Computed values

transition-state theory on HSE06-D3(BJ)//r²SCAN+rVV10 (no better than guessing on published processes) gives the initial uptake of bis(cyclopentadienyl)dihydridomolybdenum with no inhibitor on Si(100)-(2×1), with one H on each dimer atom versus amorphous SiO2 with 4.1 OH per nm² (precursor at 10 Pa) (remark: r2SCAN+rVV10 missed its lab check on sticking probabilities; first steps on ideal surfaces, not a film's selectivity; one patch of a glass that a learned potential made; the limits are for a further step that takes 1 s or no time; the slab has a lower form; this approach missed its lab check on selectivity; uptake on H-terminated Si is rough; uptake on SiO2 may be too high) a lower limit on log10 of the uptake rate on H-terminated Si normalized to that on SiO2 at 150 °C of -14.8, a lower limit on log10 of the uptake rate on H-terminated Si normalized to that on SiO2 at 250 °C of -7.7, a log10 uptake rate ratio (H-terminated Si/SiO2, 150 °C, upper bound) of -6.8 and a log10 uptake rate ratio (H-terminated Si/SiO2, 250 °C, upper bound) of -5.6.